Simulation summary

Y₂SnTe₄ in No. 2 (P-1 configuration) was studied in DFT (r2SCAN), where its electron effective mass equals 0.51 mₑ.